First-principles data

DFT-r2SCAN run on PdHfGe (P63mc, No. 186) finished: bulk modulus B = 146 GPa